Simulation summary

formula, space group, functional, density of states within about 0.2 eV of the Fermi energy [states/eV per atom], spin polarization near the Fermi level [%], maximum local spin moment [Bohr magnetons]
orthorhombic Mn2Fe2PtNi3, "Amm2, no. 38", WC, 0.899, -28.34, 3.090